DFT results

| Crystal | Symmetry | System | Theory | Result | expt. |
|---|---|---|---|---|---|
| alpha-Li3N | - | - | DFT (r2SCAN) | density ρ 1.31 g/cc; E_compound − E_competing phases -256 meV atom⁻¹ | density 1.3 g/cm³ |
| rhombohedral Ca3Sc4O8 | R-3m, #166 | - | hybrid DFT (HSE06) | density ρ 3.76 g/cc; E_compound − E_competing phases 140 meV atom⁻¹ | - |
| orthorhombic LiV2O5 | Cmc21, #36 | - | r2SCAN+U | density ρ 3.14 g/cc; E_compound − E_competing phases 49 meV atom⁻¹ | - |
| cubic YIrTe | F-43m, #216 | - | r2SCAN+rVV10 | density ρ 9.87 g/cc; E_coh 5.81 eV/atom; total DOS at the Fermi energy 0.008 per eV per atom | - |
| La4LuPb3Ge | C2/m | - | DFT (r2SCAN) | density ρ 8.18 g/cc; E_coh 4.42 eV/atom; total DOS at the Fermi energy 0.366 per eV per atom | - |
| rhombohedral Mg4Ni6Ge2AsO16 | R3m, #160 | - | r2SCAN+U | density ρ 5.29 g/cc; E_compound − E_competing phases 69 meV atom⁻¹; total DOS at the Fermi energy 0.28 per eV per atom | - |
| rhombohedral TmCuMgS3 | R3m, #160 | - | r2SCAN+rVV10 | density ρ 4.80 g/cc; E_compound − E_competing phases 36 meV atom⁻¹ | - |
| tetragonal Zr4TiTe4 | I4/m, #87 | - | vdW-DF-cx | density ρ 7.15 g/cc; E_compound − E_competing phases 22 meV atom⁻¹; total DOS at the Fermi energy 0.64 per eV per atom | - |
| Co2AlRh3Se2S6 | R-3m | - | r2SCAN+rVV10 | density ρ 5.43 g/cc; E_compound − E_competing phases 8 meV atom⁻¹; E_coh 4.62 eV/atom | - |
| MgTaVIr3Sb3 | Cm | - | DFT (r2SCAN) | density ρ 11.37 g/cc; E_compound − E_competing phases 4 meV atom⁻¹; E_coh 5.41 eV/atom | - |
| tetragonal CuFeO2 | I-4m2, #119 | - | r2SCAN+U | density ρ 4.44 g/cc; E_compound − E_competing phases 122 meV atom⁻¹ | CuFeO2 (delafossite, R-3m): density 5.41 g/cm³ |
| monoclinic Zn16SnP12 | C2/c, #15 | - | DFT (r2SCAN) | density ρ 4.63 g/cc; E_compound − E_competing phases 31 meV atom⁻¹; E_coh 2.57 eV/atom | - |
| monoclinic InS | C2/m, #12 | - | DFT (r2SCAN) | density ρ 4.44 g/cc; E_compound − E_competing phases 45 meV atom⁻¹; E_coh 3.34 eV/atom | InS (Pnnm): density 5.18 g/cm³ |
| monoclinic BiSe2 | C2/m, #12 | - | r2SCAN+rVV10 | density ρ 7.30 g/cc; E_coh 3.00 eV/atom | - |
| orthorhombic TaW2B | Cmcm, #63 | - | DFT (r2SCAN) | density ρ 17.09 g/cc; E_compound − E_competing phases 15 meV atom⁻¹; E_coh 7.96 eV/atom; total DOS at the Fermi energy 0.24 per eV per atom | - |
| cubic HgTe2 | Pa-3, #205 | - | r2SCAN+rVV10 | density ρ 7.98 g/cc; E_compound − E_competing phases 102 meV atom⁻¹; E_coh 1.92 eV/atom; total DOS at the Fermi energy 0.16 per eV per atom | - |
| K4CuIn5Se10 | Cc | - | DFT (r2SCAN) | density ρ 4.48 g/cc; E_compound − E_competing phases 37 meV atom⁻¹; E_coh 3.19 eV/atom | - |
| NaW3Te3 | C2/m | - | r2SCAN+rVV10 | density ρ 8.66 g/cc; E_compound − E_competing phases 38 meV atom⁻¹; E_coh 5.09 eV/atom | - |
| rhombohedral Sr2AlTa3O11 | R-3c, #167 | - | DFT (r2SCAN) | density ρ 7.65 g/cc; E_compound − E_competing phases 50 meV atom⁻¹; E_coh 6.93 eV/atom | - |
| cubic PaBi | Fm-3m, #225 | non-spin-polarized | DFT (r2SCAN) | density ρ 11.70 g/cc; E_coh 4.40 eV/atom; total DOS at the Fermi energy 1.199 per eV per atom | - |
| V3Be7Si2 | R3m | - | DFT (r2SCAN) | density ρ 3.81 g/cc; E_compound − E_competing phases 89 meV atom⁻¹; E_coh 4.42 eV/atom; total DOS at the Fermi energy 0.33 per eV per atom | - |
| monoclinic Ga2TeSeCl2 | P21, #4 | - | DFT (r2SCAN) | density ρ 4.07 g/cc; E_compound − E_competing phases 4 meV atom⁻¹; E_coh 3.12 eV/atom | - |
| trigonal Mg2GaSbTe2 | P3m1, #156 | - | r2SCAN+rVV10 | density ρ 4.32 g/cc; E_compound − E_competing phases 62 meV atom⁻¹; E_coh 3.10 eV/atom | - |
| tetragonal MnFeNi8 | P4/m, #83 | - | DFT (r2SCAN) | density ρ 8.80 g/cc; E_compound − E_competing phases 58 meV atom⁻¹; E_coh 4.60 eV/atom; total DOS at the Fermi energy 0.88 per eV per atom | - |